Calculated properties

Compound; Space group; Functional; Principal component of the electric field gradient at the strontium site [×10²¹ V/m²]; Sr-site field-gradient asymmetry parameter; Sr quadrupolar coupling constant CQ (absolute value) [MHz]; Highest-frequency Sr NQR line [MHz]; Principal component of the electric field gradient at the magnesium site [×10²¹ V/m²]; Mg-site field-gradient asymmetry parameter
Sr2Mg2Ni15; No. 166; DFT-r2SCAN; 6.64; 0.00; 49.0; 8.16; 2.27; 0.00